Calculated properties

- monoclinic hafnium oxide, O–W defect pair (O_i–W_Hf), lowest-energy configuration for each charge state: HSE06 (remark: not checked against measurements) change in formation energy at a hydrostatic volume change of -1.5% (charge 0) -84 meV, change in formation energy at a hydrostatic volume change of +1.5% (charge 0) 82 meV, change in formation energy at -2% biaxial strain in the (001) plane (charge 0) -300 meV, change in formation energy at +2% biaxial strain in the (001) plane (charge 0) 234 meV, change in formation energy at -1% strain under uniaxial stress along [100] (charge 0) -100 meV, change in formation energy at +1% strain under uniaxial stress along [100] (charge 0) 107 meV
- diamond cubic Si [Fd-3m], Ge on Si's site, in its lowest form at each charge: HSE06 change in formation energy at a hydrostatic volume change of -1.5% (charge 0) 22 meV, change in formation energy at a hydrostatic volume change of +1.5% (charge 0) -22 meV, change in formation energy at -2% biaxial strain in the (001) plane (charge 0) 37 meV, change in formation energy at +2% biaxial strain in the (001) plane (charge 0) -36 meV, change in formation energy at -1% strain under uniaxial stress along [110] (charge 0) 9 meV, change in formation energy at +1% strain under uniaxial stress along [110] (charge 0) -8 meV
- C54 titanium disilicide [Fddd], Si-site C: GGA-PBEsol (remark: not checked against measurements) change in formation energy at a hydrostatic volume change of -1.5% -105 meV, change in formation energy at a hydrostatic volume change of +1.5% 98 meV, change in formation energy at -2% biaxial strain in the (001) plane -202 meV, change in formation energy at +2% biaxial strain in the (001) plane 131 meV, change in formation energy at -1% strain under uniaxial stress along [100] -28 meV, change in formation energy at +1% strain under uniaxial stress along [100] 20 meV
- theta-alumina, missing Al atom, lowest-energy configuration for each charge state: HSE06 (remark: the supercell may bias an open shell's anisotropy; not checked against measurements) change in formation energy at a hydrostatic volume change of -1.5% (charge -1, Fermi level at the valence band top) -55 meV, change in formation energy at a hydrostatic volume change of +1.5% (charge -1, Fermi level at the valence band top) 41 meV, change in formation energy at -2% biaxial strain in the (001) plane (charge -1, Fermi level at the valence band top) -341 meV, change in formation energy at +2% biaxial strain in the (001) plane (charge -1, Fermi level at the valence band top) 321 meV, change in formation energy at -1% strain under uniaxial stress along [100] (charge -1, Fermi level at the valence band top) -6 meV, change in formation energy at +1% strain under uniaxial stress along [100] (charge -1, Fermi level at the valence band top) 10 meV